According to transition-state theory on HSE06-D3(BJ)//r²SCAN+rVV10, the reaction [C4H7O2]* + Mo(CO)6 → [C4H7O2]Mo(CO)5* + CO at a full inhibitor layer of butanoic acid (bound by nPrCOOH + NH2* → C4H7O2* + NH3; 4.3 per nm²), less one molecule per cell, on amorphous Si3N4 with 4.3 NH2 and 4.3 NH per nm² (1.16 nm² cell, gas at 10 Pa) (remark: not checked against measurements; its edge-sharing tetrahedra may be unusually reactive; one patch of a glass that a learned potential made; the slab has a lower form; with estimated vibrations) has a log₁₀ of the net reaction rate per surface site (s⁻¹) at 150 °C, side reactions ignored of -10.4, a log₁₀ of the net reaction rate per surface site (s⁻¹) at 250 °C, side reactions ignored of -8.4 and a log₁₀ of the net reaction rate per surface site (s⁻¹) at 350 °C, side reactions ignored of -7.1.
At the r²SCAN+rVV10 level, adsorbed MoCl<sub>5</sub> on amorphous HfO<sub>2</sub> at an OH coverage of 6.7 groups per nm² (0.84 intact molecules per nm²) (remark: one small patch, and a learned potential made the glass; a bond of the surface opens) shows a shortest bond length between an Cl atom of the adsorbate and an Hf atom of the surface of 2.72 Å, a shortest bond length between an Mo atom of the adsorbate and an O atom of the surface of 1.77 Å, a length of the shortest O-H···Cl H-bond, measured from the surface H atom to the acceptor of 2.10 Å and a largest adsorption-induced change in Mo-Cl bond length of 0.328 Å.
At the r²SCAN with semicore states level, an O atom (bonded to 1 Ga and 3 Zn at 1.92 to 2.08 Å) in amorphous Ga-Zn-O with Ga:Zn = 1:2 (sample 1, generated by quenching, no defect introduced) (remark: such values missed their lab check; a learned potential made the glass) shows a ¹⁷O C_Q of -2.14 MHz.
At the PBEsol ΔSCF on r²SCAN+rVV10 geometries level, a Zn atom (bonded to 2 C, and to O and Zn of the surface) of intact adsorbed ZnEt2 on bare amorphous InGaZnO<sub>4</sub> substrate (areal coverage of 0.86 per square nanometer) (remark: not checked against measurements; one small patch, and a learned potential made the glass; at best metastable, as a reacted form is lower) shows a core-level Zn 2p3/2 binding-energy shift (relative to Zn bonded to 2 C in gaseous ZnEt2) of -0.55 eV.
At the optB88-vdW//rev-vdW-DF2 level, dissociation of adsorbed Ir(CH<sub>3</sub>NC(CH<sub>3</sub>)NCH<sub>2</sub>) into Ir* and CH<sub>3</sub>NC(CH<sub>3</sub>)NCH<sub>2</sub>* on Ir(111) (remark: the same calculation in rev-vdW-DF2 missed its lab check) shows a forward activation barrier from the adsorbed reactant of 0.85 eV.
According to harmonic transition-state theory on rev-vdW-DF2, H loss from adsorbed Mo(NH<sub>3</sub>)Br to give Mo(NH<sub>2</sub>)Br* and H* on β-Mo<sub>2</sub>N(001) with Mo/N termination (remark: this method missed its lab check on barriers) has a log10 of the rate constant of the forward reaction in s⁻¹ at 200 °C of 5.5, a log10 of the rate constant of the forward reaction in s⁻¹ at 300 °C of 6.6 and a log10 of the rate constant of the forward reaction in s⁻¹ at 400 °C of 7.3.
At the r²SCAN-D4/SMD//B3LYP-D4 with no outer waters level, the aqueous conversion of [Ru(C6H5O7)(H2O)3] (octahedral, doublet, ligand bound by 1 alcohol O and 2 carboxyl O, protonated at carboxyl O) to [Ru(C6H6O7)(OH)(H2O)3] (octahedral, doublet, ligand bound by 1 alcohol O and 1 carboxyl O, protonated at carboxyl O ×2) (balanced by liquid water; ligand, in any protonation state: citrate) (remark: not checked against measurements) shows a standard Gibbs free energy change at 25 °C of 25.7 kJ mol⁻¹.
At the r2SCAN level, an In atom (neighbours O at 2.10, 2.11, 2.17, 2.22, 2.24 and 2.39 Å; nearest metal Ga at 2.88 Å; 4.55 Å from the defect) at an O vacancy (charge +1; the missing O was bonded to 1 In and 2 Ga; nearest metals Ga at 2.1 Å, In at 2.1 Å, Ga at 2.6 Å, Ga at 2.9 Å and Ga at 3.4 Å) in amorphous In-Ga oxide (In:Ga = 1:5) (remark: a learned potential made the glass; it may ionize in a larger cell; this form is never the stable one in HSE06) shows a s-projected atomic spin population (PAW sphere) of 0.006 electrons, a n<sub>p</sub>↑ − n<sub>p</sub>↓ within the atomic PAW sphere of 0.000 electrons and a n<sub>d</sub>↑ − n<sub>d</sub>↓ in the atom's PAW sphere of 0.000 electrons.